We ran r²SCAN+rVV10 on Bi5HfY3 in P63/mcm and found that its unscreened Drude plasma frequency ħω_p is 3.14 eV, its minimum principal-axis bare plasma energy ħω_p,min is 1.79 eV, its lowest plasmon energy ħω_pl is 15.09 eV, its fraction of incident sunlight absorbed by an opaque specimen is 44 %, its visible light transmittance of a 10 nm film is 17 % and its hyperbolic bandwidth is 0.00 eV.
We ran DFT-r2SCAN on Ga5Ni6Mg in Cmmm and found that its unscreened Drude plasma frequency ħω_p is 6.19 eV, its minimum principal-axis bare plasma energy ħω_p,min is 5.89 eV, its lowest plasmon energy ħω_pl is 16.97 eV, its plasmonic figure of merit −ε′/ε″ at 633 nm is 0.11, its fraction of incident sunlight absorbed by an opaque specimen is 39 % and its visible light transmittance of a 10 nm film is 39 %.
We ran DFT-r2SCAN on RuNiMnSi in F-43m and found that its unscreened Drude plasma frequency ħω_p is 4.73 eV, its lowest plasmon energy ħω_pl is 19.98 eV, its fraction of incident sunlight absorbed by an opaque specimen is 49 %, its visible light transmittance of a 10 nm film is 23 % and its interband ε2 averaged over 800–2500 nm is 14.
When Sc3Ag2In3 in P-62m is calculated with DFT-r2SCAN, the unscreened Drude plasma frequency ħω_p is 3.99 eV, the minimum principal-axis bare plasma energy ħω_p,min is 3.11 eV, the lowest plasmon energy ħω_pl is 12.31 eV, the plasmonic figure of merit −ε′/ε″ at 633 nm is 0.22, the fraction of incident sunlight absorbed by an opaque specimen is 41 % and the visible light transmittance of a 10 nm film is 31 %.
We ran DFT-r2SCAN on TiTa2Ir3 in Cmmm and found that its unscreened Drude plasma frequency ħω_p is 5.71 eV, its minimum principal-axis bare plasma energy ħω_p,min is 4.55 eV, its lowest plasmon energy ħω_pl is 14.27 eV, its fraction of incident sunlight absorbed by an opaque specimen is 42 %, its visible light transmittance of a 10 nm film is 18 % and its hyperbolic bandwidth is 0.00 eV.
We ran DFT-r2SCAN on Rh2BaAsP in Cmcm and found that its unscreened Drude plasma frequency ħω_p is 2.97 eV, its minimum principal-axis bare plasma energy ħω_p,min is 2.65 eV, its lowest plasmon energy ħω_pl is 13.36 eV, its fraction of incident sunlight absorbed by an opaque specimen is 52 %, its visible light transmittance of a 10 nm film is 39 % and its hyperbolic bandwidth is 0.00 eV.
When ZnZrSc in Cmcm is calculated with DFT-r2SCAN, the unscreened Drude plasma frequency ħω_p is 2.93 eV, the minimum principal-axis bare plasma energy ħω_p,min is 2.11 eV, the lowest plasmon energy ħω_pl is 14.57 eV, the plasmonic figure of merit −ε′/ε″ at 633 nm is 0.39, the fraction of incident sunlight absorbed by an opaque specimen is 37 % and the visible light transmittance of a 10 nm film is 27 %.
When ZnNi2Sc in I4/mmm is calculated with DFT-r2SCAN, the unscreened Drude plasma frequency ħω_p is 6.15 eV, the lowest plasmon energy ħω_pl is 6.41 eV, the plasmonic figure of merit −ε′/ε″ at 633 nm is 0.31, the fraction of incident sunlight absorbed by an opaque specimen is 37 %, the visible light transmittance of a 10 nm film is 33 % and the interband ε2 averaged over 800–2500 nm is 19.
When SrTi3Bi4 in Fmmm is calculated with r²SCAN+rVV10, the unscreened Drude plasma frequency ħω_p is 2.37 eV, the minimum principal-axis bare plasma energy ħω_p,min is 0.53 eV, the lowest plasmon energy ħω_pl is 15.54 eV, the plasmonic figure of merit −ε′/ε″ at 633 nm is 0.00, the fraction of incident sunlight absorbed by an opaque specimen is 48 % and the visible light transmittance of a 10 nm film is 27 %.
We ran DFT-r2SCAN on Ga2CrMo3C2 in P3m1 and found that its unscreened Drude plasma frequency ħω_p is 3.73 eV, its minimum principal-axis bare plasma energy ħω_p,min is 1.45 eV, its lowest plasmon energy ħω_pl is 22.25 eV, its fraction of incident sunlight absorbed by an opaque specimen is 45 %, its visible light transmittance of a 10 nm film is 25 % and its hyperbolic bandwidth is 0.16 eV.
When Sr2Au4ZnSn3 in P-4m2 is calculated with DFT-r2SCAN, the unscreened Drude plasma frequency ħω_p is 4.94 eV, the minimum principal-axis bare plasma energy ħω_p,min is 4.62 eV, the lowest plasmon energy ħω_pl is 11.38 eV, the plasmonic figure of merit −ε′/ε″ at 633 nm is 0.17, the fraction of incident sunlight absorbed by an opaque specimen is 37 % and the visible light transmittance of a 10 nm film is 25 %.
When RuY5 in P4/mmm is calculated with DFT-r2SCAN, the unscreened Drude plasma frequency ħω_p is 1.71 eV, the minimum principal-axis bare plasma energy ħω_p,min is 1.32 eV, the lowest plasmon energy ħω_pl is 11.83 eV, the plasmonic figure of merit −ε′/ε″ at 633 nm is 0.05, the fraction of incident sunlight absorbed by an opaque specimen is 44 % and the visible light transmittance of a 10 nm film is 30 %.
When GaTi4C2Sb in P-6m2 is calculated with DFT-r2SCAN, the unscreened Drude plasma frequency ħω_p is 3.91 eV, the minimum principal-axis bare plasma energy ħω_p,min is 1.89 eV, the lowest plasmon energy ħω_pl is 17.01 eV, the plasmonic figure of merit −ε′/ε″ at 633 nm is 0.18, the fraction of incident sunlight absorbed by an opaque specimen is 43 % and the visible light transmittance of a 10 nm film is 30 %.
When ZnPtIrHf in I-4m2 is calculated with DFT-r2SCAN, the unscreened Drude plasma frequency ħω_p is 5.74 eV, the minimum principal-axis bare plasma energy ħω_p,min is 3.44 eV, the lowest plasmon energy ħω_pl is 15.30 eV, the fraction of incident sunlight absorbed by an opaque specimen is 43 %, the visible light transmittance of a 10 nm film is 21 % and the hyperbolic bandwidth is 0.62 eV.
We ran DFT-r2SCAN on Mg2Ca6N in Fm-3m and found that its unscreened Drude plasma frequency ħω_p is 3.52 eV, its lowest plasmon energy ħω_pl is 9.70 eV, its plasmonic figure of merit −ε′/ε″ at 633 nm is 0.79, its fraction of incident sunlight absorbed by an opaque specimen is 43 %, its visible light transmittance of a 10 nm film is 49 % and its interband ε2 averaged over 800–2500 nm is 15.
We ran DFT-r2SCAN on Pd8Ge2Bi in C2/m and found that its unscreened Drude plasma frequency ħω_p is 4.74 eV, its minimum principal-axis bare plasma energy ħω_p,min is 4.07 eV, its plasmonic figure of merit −ε′/ε″ at 633 nm is 0.28, its fraction of incident sunlight absorbed by an opaque specimen is 37 %, its visible light transmittance of a 10 nm film is 27 % and its hyperbolic bandwidth is 0.00 eV.